Calculated properties

* Magnéli phase tetravanadium heptoxide: hybrid DFT (HSE06) magnetization M 0.55 μB per atom
* monoclinic AlH2Cl [C2/m, #12]: r2SCAN+D4 magnetization M 0.00 μB per atom
* Sr2InPaO6 [I4/m]: DFT (PBE) magnetization M 0.00 μB per atom
* rhombohedral Cs3AcF6 [R-3, #148]: DFT (r2SCAN) magnetization M 0.00 μB per atom
* tetragonal lanthanum(III) iodide (LaI3) [I4/m, #87]: DFT (r2SCAN) magnetization M 0.00 μB per atom
* hexagonal BaMgOTe [P63mc, #186]: HSEsol magnetization M 0.00 μB per atom
* Ti6NiTe [Pm-3]: DFT (PBE) magnetization M 0.00 μB per atom
* orthorhombic CsCuZrTe3 [Cmcm, #63]: r2SCAN+rVV10 magnetization M 0.00 μB per atom